DFT results

## Ba₂PtSe (R3̄m, rhombohedral)
TASK results
electron effective mass: 0.40 m_e

## Ba₃SrTaNbO₉ (P3m1, trigonal)
PBEsol results
remark: doubtful: two programs disagree under PBEsol
electron effective mass: 0.76 m_e

## Li2Sr2PAs (P-6m2)
PBEsol results
electron effective mass: 0.42 m_e

## Rb4Sr4AsPBi2 (I4mm)
r²SCAN+SOC results
electron effective mass: 0.21 m_e

## K₃TlF₄ (Pm3̄m, cubic)
r²SCAN-L results
electron effective mass: 0.71 m_e

## Hf₂TiSe₄S₂ (P1̄, triclinic)
optB88-vdW results
remark: doubtful: the gap is so narrow that the bands may be inverted
electron effective mass: 0.57 m_e

## BeZn3TeS3 (Cm)
r2SCAN results
electron effective mass: 0.25 m_e

## K₂HfCl₄Br₂ (I4/m, tetragonal)
HSE06 results
remark: doubtful
electron effective mass: 2.01 m_e

## Li2LaBiTe4 (P2/m)
r2SCAN results
electron effective mass: 0.28 m_e

## B5P2As2Sb (Imm2)
r2SCAN results
electron effective mass: 0.30 m_e

## SnPb₃STe₃ (Pmm2, orthorhombic)
HSE06 results
electron effective mass: 0.25 m_e

## CdBe₂S₂Se (Imm2, orthorhombic)
vdW-DF3-opt2 results
electron effective mass: 0.46 m_e